crystal; symmetry; system; method; calculated bandgap energy [eV]
Ir₁₁Ni; No. 187; 6 GPa; optB88-vdW; 0.0